According to G0W0@ωB97X-D3(BJ)//ωB97X-D3(BJ), gaseous Pt(OH)(Me-amd) (name: (N,N'-dimethylacetamidinato)(hydroxo)platinum) (remark: not checked against measurements) has an IE of occupied level 13, numbered from the top with degenerate levels merged of 15.0 eV, an IE of occupied level 14, numbered from the top with degenerate levels merged of 15.1 eV, an IE of occupied level 15, numbered from the top with degenerate levels merged of 15.3 eV, an IE of occupied level 16, numbered from the top with degenerate levels merged of 16.1 eV, an IE of occupied level 17, numbered from the top with degenerate levels merged of 16.9 eV and an IE of occupied level 18, numbered from the top with degenerate levels merged of 16.9 eV.
According to G0W0@ωB97X-D3(BJ)//ωB97X-D3(BJ), gaseous TiPhCl3 (name: trichloro(phenyl)titanium) (remark: not checked against measurements) has an IE of occupied level 13, numbered from the top with degenerate levels merged of 15.6 eV, an IE of occupied level 14, numbered from the top with degenerate levels merged of 17.6 eV, an IE of occupied level 15, numbered from the top with degenerate levels merged of 19.6 eV, an IE of occupied level 16, numbered from the top with degenerate levels merged of 20.1 eV, an IE of occupied level 17, numbered from the top with degenerate levels merged of 23.8 eV and an IE of occupied level 18, numbered from the top with degenerate levels merged of 24.5 eV.
At the G0W0@ωB97X-D3(BJ)//ωB97X-D3(BJ) level, gaseous Fe(CO)3(NMe3) (name: tricarbonyl(trimethylamine)iron) (remark: not checked against measurements) shows an IE of occupied level 13, numbered from the top with degenerate levels merged of 14.7 eV, an IE of occupied level 14, numbered from the top with degenerate levels merged of 15.0 eV, an IE of occupied level 15, numbered from the top with degenerate levels merged of 15.0 eV, an IE of occupied level 16, numbered from the top with degenerate levels merged of 15.0 eV, an IE of occupied level 17, numbered from the top with degenerate levels merged of 15.3 eV and an IE of occupied level 18, numbered from the top with degenerate levels merged of 17.0 eV.
At the G0W0@ωB97X-D3(BJ)//ωB97X-D3(BJ) level, gaseous Ru(C4H6)(CO)2 (name: (butadiene)dicarbonylruthenium) (remark: not checked against measurements) shows an IE of occupied level 13, numbered from the top with degenerate levels merged of 15.6 eV, an IE of occupied level 14, numbered from the top with degenerate levels merged of 17.1 eV, an IE of occupied level 15, numbered from the top with degenerate levels merged of 18.0 eV, an IE of occupied level 16, numbered from the top with degenerate levels merged of 18.5 eV, an IE of occupied level 17, numbered from the top with degenerate levels merged of 20.9 eV and an IE of occupied level 18, numbered from the top with degenerate levels merged of 23.0 eV.
At the G0W0@ωB97X-D3(BJ)//ωB97X-D3(BJ) level, gaseous Hf(NMe2)3(SMe) (name: tris(dimethylamido)(methanethiolato)hafnium) (remark: not checked against measurements) shows an IE of occupied level 13, numbered from the top with degenerate levels merged of 19.3 eV, an IE of occupied level 14, numbered from the top with degenerate levels merged of 19.7 eV, an IE of occupied level 15, numbered from the top with degenerate levels merged of 19.7 eV, an IE of occupied level 16, numbered from the top with degenerate levels merged of 22.8 eV, an IE of occupied level 17, numbered from the top with degenerate levels merged of 23.3 eV and an IE of occupied level 18, numbered from the top with degenerate levels merged of 27.0 eV.
At the G0W0@ωB97X-D3(BJ)//ωB97X-D3(BJ) level, gaseous SiH3OO (name: silylperoxyl radical) (remark: not checked against measurements) shows an IE of occupied level 13, numbered from the top with degenerate levels merged of 25.8 eV, an IE of occupied level 14, numbered from the top with degenerate levels merged of 27.1 eV, an IE of occupied level 15, numbered from the top with degenerate levels merged of 35.4 eV and an IE of occupied level 16, numbered from the top with degenerate levels merged of 36.4 eV.
According to G0W0@ωB97X-D3(BJ)//ωB97X-D3(BJ), gaseous Hf(NHMe)(OMe)3 (name: trimethoxo(methylamido)hafnium) (remark: not checked against measurements) has an IE of occupied level 13, numbered from the top with degenerate levels merged of 21.0 eV, an IE of occupied level 14, numbered from the top with degenerate levels merged of 21.7 eV, an IE of occupied level 15, numbered from the top with degenerate levels merged of 26.1 eV and an IE of occupied level 16, numbered from the top with degenerate levels merged of 29.9 eV.
According to G0W0@ωB97X-D3(BJ)//ωB97X-D3(BJ), gaseous Ni(NMe2) (name: (dimethylamido)nickel) (remark: not checked against measurements) has an IE of occupied level 13, numbered from the top with degenerate levels merged of 14.5 eV, an IE of occupied level 14, numbered from the top with degenerate levels merged of 14.8 eV, an IE of occupied level 15, numbered from the top with degenerate levels merged of 14.9 eV, an IE of occupied level 16, numbered from the top with degenerate levels merged of 15.3 eV, an IE of occupied level 17, numbered from the top with degenerate levels merged of 19.4 eV and an IE of occupied level 18, numbered from the top with degenerate levels merged of 22.3 eV.
According to G0W0@ωB97X-D3(BJ)//ωB97X-D3(BJ), gaseous BMe2(CH2tBu) (name: dimethyl(neopentyl)borane) has an IE of occupied level 13, numbered from the top with degenerate levels merged of 17.9 eV.
At the G0W0@ωB97X-D3(BJ)//ωB97X-D3(BJ) level, gaseous Nb(NtBu)(NEt2) (name: (tert-butylimido)(diethylamido)niobium) (remark: not checked against measurements; a ground state's spin is unsure) shows an IE of occupied level 13, numbered from the top with degenerate levels merged of 13.6 eV, an IE of occupied level 14, numbered from the top with degenerate levels merged of 14.3 eV, an IE of occupied level 15, numbered from the top with degenerate levels merged of 14.8 eV, an IE of occupied level 16, numbered from the top with degenerate levels merged of 14.8 eV, an IE of occupied level 17, numbered from the top with degenerate levels merged of 15.5 eV and an IE of occupied level 18, numbered from the top with degenerate levels merged of 15.9 eV.
According to G0W0@ωB97X-D3(BJ)//ωB97X-D3(BJ), gaseous AsFBr (name: bromofluoroarsenic) (remark: not checked against measurements) has an IE of occupied level 13, numbered from the top with degenerate levels merged of 24.9 eV and an IE of occupied level 14, numbered from the top with degenerate levels merged of 36.6 eV.
According to G0W0@ωB97X-D3(BJ)//ωB97X-D3(BJ), gaseous TaF5(py) (name: pentafluoro(pyridine)tantalum) (remark: not checked against measurements) has an IE of occupied level 13, numbered from the top with degenerate levels merged of 16.6 eV, an IE of occupied level 14, numbered from the top with degenerate levels merged of 17.0 eV, an IE of occupied level 15, numbered from the top with degenerate levels merged of 17.3 eV, an IE of occupied level 16, numbered from the top with degenerate levels merged of 17.5 eV, an IE of occupied level 17, numbered from the top with degenerate levels merged of 19.1 eV and an IE of occupied level 18, numbered from the top with degenerate levels merged of 21.8 eV.
At the G0W0@ωB97X-D3(BJ)//ωB97X-D3(BJ) level, gaseous Mo(allyl)2 (name: bis(allyl)molybdenum) (remark: not checked against measurements; a ground state's spin is unsure) shows an IE of occupied level 13, numbered from the top with degenerate levels merged of 18.3 eV, an IE of occupied level 14, numbered from the top with degenerate levels merged of 21.3 eV, an IE of occupied level 15, numbered from the top with degenerate levels merged of 24.5 eV and an IE of occupied level 16, numbered from the top with degenerate levels merged of 24.9 eV.
According to G0W0@ωB97X-D3(BJ)//ωB97X-D3(BJ), gaseous SiMe3(NiPr2) (name: (diisopropylamino)trimethylsilane) has an IE of occupied level 13, numbered from the top with degenerate levels merged of 15.2 eV, an IE of occupied level 14, numbered from the top with degenerate levels merged of 15.9 eV, an IE of occupied level 15, numbered from the top with degenerate levels merged of 16.6 eV, an IE of occupied level 16, numbered from the top with degenerate levels merged of 18.4 eV and an IE of occupied level 17, numbered from the top with degenerate levels merged of 19.8 eV.
According to G0W0@ωB97X-D3(BJ)//ωB97X-D3(BJ), gaseous As(CF3) (name: (trifluoromethyl)arsenic) (remark: not checked against measurements) has an IE of occupied level 13, numbered from the top with degenerate levels merged of 23.6 eV, an IE of occupied level 14, numbered from the top with degenerate levels merged of 38.1 eV and an IE of occupied level 15, numbered from the top with degenerate levels merged of 40.8 eV.
According to G0W0@ωB97X-D3(BJ)//ωB97X-D3(BJ), gaseous SiCl3(NiPr2) (name: trichloro(diisopropylamino)silane) has an IE of occupied level 13, numbered from the top with degenerate levels merged of 14.4 eV, an IE of occupied level 14, numbered from the top with degenerate levels merged of 15.1 eV, an IE of occupied level 15, numbered from the top with degenerate levels merged of 15.3 eV, an IE of occupied level 16, numbered from the top with degenerate levels merged of 16.0 eV, an IE of occupied level 17, numbered from the top with degenerate levels merged of 16.8 eV and an IE of occupied level 18, numbered from the top with degenerate levels merged of 17.4 eV.